crystal  symmetry  case  theory  result
InAlPSb  P-4m2, tetragonal  same cell size and shape as InGaPSb  PET-MAD-S 1.6 (machine-learned potential)  elastic tensor component C44 37.71 GPa; Poisson's ratio (Voigt–Reuss–Hill average) 0.289; polycrystalline longitudinal sound velocity 4.649 km s⁻¹; vt (polycrystal) 2.533 km s⁻¹; Debye temperature derived from elastic moduli 279.9 K
Cr4AgZnS8  F-43m  -  DFT-PBEsol  elastic tensor component C44 34.27 GPa; largest on-site spin moment 2.632 Bohr magnetons; Poisson's ratio (Voigt–Reuss–Hill average) 0.361; polycrystalline longitudinal sound velocity 5.635 km s⁻¹; vt (polycrystal) 2.626 km s⁻¹; Debye temperature derived from elastic moduli 339.2 K